DFT-r2SCAN gives substitutional Se on the O site (Se(O)) in anatase TiO₂ (I4₁/amd, no. 141) a nearest-neighbour Se–O distance, charge state +4 of 1.78 angstrom and a Se off-site displacement, q = +4 of 1.81 angstrom.
r²SCAN+rVV10 predicts that Hf₀.₅Zr₀.₅O₂ (polar orthorhombic Pca2₁) doped with Be on 3.12% of the cation sublattice and charge-balanced by vacancies on 1.56% of O sites ((001) film at +2% biaxial strain, one quasi-random Zr16Hf15BeO63 cell, uniform polarization reversal with oxygen crossing the cation planes, through Pbcm) (remark: not checked against measurements) has a transition-state energy for polarization switching, relative to the initial polar state of 148.5 meV per formula unit, a ΔE between final and initial polarization states, E_final − E_initial, with dopants kept on their original sites of 0.5 meV per formula unit and a Ps = ΔP/2 along the c axis of 73.6 μC/cm².
r²SCAN on r²SCAN+rVV10 geometries gives the reaction Si-C + H2S → Si-SH + H-C of one molecule with one Si-C bond in bridged organosilica glass (SiCOH) with 25% CH₂ and 75% O bridges (simulated as Si₃₂C₁₆O₄₈H₃₂) (at one 1.9 Å bond picked for a low product, with the attacked Si bonded to 1 O and 3 C, and the leaving C to 2 H and 2 Si at angles of 108°, 109° and 117° to the bond) (remark: barely checked against measurements; the glass is a bond-switching model; probably about 0.2 eV too low, to judge by coupled cluster on molecules) a ΔE‡ (relative to the separated gas molecule and glass) of 2.83 eV and an Ea (from the molecule's lowest state next to the bond) of 2.65 eV.
DFT-r2SCAN gives an O atom (of a hydroxyl; neighbours In at 2.04 Å (which has 6 O), In at 2.10 Å (6 O); H at 1.025 Å; 1.02 Å from the defect) at interstitial H (charge -1; as a hydroxyl; nearest metals Zn at 2.5 Å, In at 2.5 Å, In at 2.7 Å, In at 2.8 Å and In at 3.0 Å) in In-Ga-Zn oxide (amorphous, 4:1:1 metal atomic ratio) (remark: not checked against measurements; a learned potential made the glass; metals trap two of the electrons, and in HSE06 such forms are almost never as stable as charge +1; includes a lasting rearrangement of the glass; without the cell's charged background, about 0.2 eV higher per unit of positive charge; with the core hole its sign may differ) an O 1s binding energy shift in the initial-state approximation, relative to the O mean in the pristine film of -0.05 eV and an initial-state O 1s core-level shift (CLS) from the same atom's binding energy in the pristine structure of 0.26 eV.
r²SCAN+rVV10 predicts that the Sb_n cluster (n = 5) adsorbed on a 1T-phase HfS₂ monolayer (lowest form found, unreacted with the surface) (remark: this method missed its lab check) has a cluster binding energy per atom vs. separated adatoms on the surface (positive = bound) of 1.85 eV, a detachment energy of one atom to an isolated adatom of 1.58 eV, an average binding energy per atom of the supported cluster, free-atom reference (positive = bound) of 2.32 eV and a fragmentation energy into adsorbed clusters of 3 and 2 atoms of 2.32 eV.
rev-vdW-DF2//r²SCAN+rVV10 predicts that the reaction O-H* + NbF5 → O-NbF4* + HF (first ligand exchange) on hydroxylated monoclinic-phase HfO₂(-111) at 2.3 terminal plus 2.3 bridging OH per nm² (1.31 nm² cell) (remark: not checked against measurements; other bonds change too) has an initial-state adsorption energy ΔE_ads (negative if energetically favourable) of -2.98 eV.
harmonic transition-state theory on rev-vdW-DF2 predicts that the reaction Co(CO)3(NO)* → Co(CO)2(NO)* + CO* on Al/Co-terminated CoAl(110) precovered with 4.4 CH3 per nm² (0.91 nm² cell) (remark: this method missed its lab check on clean surfaces' barriers; the layer rearranges into a higher form than its reference, and a lower one may exist; the saddle has no imaginary mode on a rigid slab; may be too fast, as any rise to the separated fragments isn't counted; further bonds break past the saddle) has a log10 of the forward rate constant in s⁻¹ at 200 °C of 12.3, a log10 of the forward rate constant in s⁻¹ at 300 °C of 12.3 and a log10 of the forward rate constant in s⁻¹ at 400 °C of 12.3.
PBEsol on rescaled r²SCAN geometries gives a substrate-free layer, 1.23 nm thick, parallel to the (001) plane of PdSi (Pnma, no. 62) (16 atomic layers, both faces Si-terminated and cut 0.73 Å above the next Pd layer) (remark: this method missed its lab check on elements' work functions) a WF of 4.62 eV.
DFT-HSE06 gives substitutional Os on the Ga site (Os(Ga)) in GaN (in its lowest form at each charge) (remark: not checked against measurements) a (+1/+2) double donor level above the valence band of 1.00 eV, a pressure derivative of the (+2/+1) level position above the valence-band maximum of -9 meV/GPa and a pressure coefficient of EC − ε(+2/+1) of 47 meV/GPa.
harmonic transition-state theory on optB88-vdW//rev-vdW-DF2 gives CH₃CHCHC* → CH₃CCHC* + H* on Rh(100) (remark: the same calculation in rev-vdW-DF2 missed its lab check on barriers) a log10 of the forward rate constant in s⁻¹ at 200 °C of 5.6, a log10 of the forward rate constant in s⁻¹ at 300 °C of 6.9, a log10 of the forward rate constant in s⁻¹ at 400 °C of 7.7 and a log10 of the site-normalized backward rate constant in s⁻¹ at unit coverages, 300 °C of 7.0.
BEEF-vdW on rev-vdW-DF2 geometries predicts that an ordered monolayer of the phosphonic acid C10H6F17O3P (R-PO(OH)2 → RPO3H* + H*, R = 1H,1H,2H,2H-perfluorodecyl, H* on a surface anion) on bare GeO₂(110) in the rutile structure (remark: not checked against measurements; sensitive to the slab's thickness; a small difference, which magnifies errors; at one density or more, a proton has passed between the heads, so the equation gives their average form) has a differential reaction energy per molecule from 2.80 to 3.74 molecules/nm² (negative = favorable) of -1.6 eV.
DFT-HSE06 predicts that Hf on Al's site next to interstitial H in θ-Al2O3 (C2/m) (in its lowest form at each charge) (remark: not checked against measurements) has a ΔEf (q = 0) at a hydrostatic volume change ΔV/V0 = -1.5% of 271 meV, a ΔEf (q = 0) at a hydrostatic volume change ΔV/V0 = +1.5% of -262 meV, a formation enthalpy change of the defect in charge state 0 with -2% equibiaxial strain in the (001) plane of 668 meV, a formation enthalpy change of the defect in charge state 0 with +2% equibiaxial strain in the (001) plane of -622 meV, a change in defect formation energy at -1% strain under uniaxial stress along [100], charge state 0 of 104 meV and a change in defect formation energy at +1% strain under uniaxial stress along [100], charge state 0 of -98 meV.
DFT-HSE06 gives substitutional Si on the P site (Si(P)) in GaP (net spin 1 μB at charge 0 and 0 μB at charge -1) a ΔQ in the one-dimensional configuration coordinate diagram (0/-1) of 1.30 amu^½ Å and a maximum displacement of any atom between the q = 0 and q = -1 geometries of 0.07 angstrom.
DFT-HSE06 gives V_Ga near the interface of pseudomorphic Al₀.₅Ga₀.₅N on GaN(0001) (3.5 Å into the Al0.5Ga0.5N from interface 2, the N face, (000-1), of GaN against Al0.5Ga0.5N, at a site bonded to 4 N) (remark: one site in one model; this method missed its lab check) a position of the vertical 0 → -1 level above the top of the valence band of GaN of 1.90 eV, an E_rel (q: 0 → -1, after the vertical transition) of 0.66 eV, a position of the vertical -1 → 0 level above the top of the valence band of GaN of 0.65 eV, an E_rel (q: -1 → 0, after the vertical transition) of 0.58 eV and a ΔQ = (Σ mi ΔR_i²)^½ between charge states 0 and -1 of 1.8 amu^½ Å.
DFT-r2SCAN predicts that Nb substituting for Rh at the Σ5 (310)[001] symmetric tilt grain boundary in CsCl-type RhAl (substituting on the most compressed Rh site, one solute atom per 0.84 nm²) (remark: not checked against measurements) has a segregation energy E_seg (zero: solute substituting in bulk RhAl, negative: bound) of 0.01 eV.
collision theory for hard spheres 5 Å across gives the conversion of Ir(acac)(CO) to IrH(acac)Br(CO) by vapor-phase oxidative addition of HBr (acac: acetylacetonate) (remark: not checked against measurements; no saddle was found, and the real rate may be far lower; may be far slower at low pressure) an upper bound on log10(k∞/cm³ molecule⁻¹ s⁻¹) at 100 °C of -9.6, an upper bound on log10(k∞/cm³ molecule⁻¹ s⁻¹) at 200 °C of -9.5, an upper bound on log10(k∞/cm³ molecule⁻¹ s⁻¹) at 300 °C of -9.5 and an upper bound on log10(k∞/cm³ molecule⁻¹ s⁻¹) at 400 °C of -9.4.